Computed values

BiSbS3 in #5, (001) in-plane biaxial strain of +2% by HSE06@PBE => calculated band gap 1.46 eV
Nb2Si3C5 in #160, -2% uniaxial deformation along [0001] by revTPSS => calculated band gap 0.00 eV